compound & space group & method & m_e* [m_e] \\
\hline
Au2Al2GeO6 & C2/m & r²SCAN & 0.58 \\